DFT results

Cs3ReO5 (space group P3121) by HSE06 → V/N 23 Å^3/atom
KNaBaCu4O8 (space group P21/m) by r2SCAN+U → V/N 15 Å^3/atom